## otherwise clean InP(110), reaction Cl* + H* → HCl(g) (recombinative desorption) at two top atoms that face each other across a trough (In-Cl and P-H), 1.47 nm² cell
r2SCAN+rVV10 results
remark: the saddle may be that of another motion
d(Cl–H) at the TS (bond formed): 1.29 Å
TS bond length of the P–H bond that is cleaved: 3.85 Å
TS bond length of the In–Cl bond that is cleaved: 2.94 Å
lower bound on the imaginary vibrational wavenumber of the transition state: 120 cm-1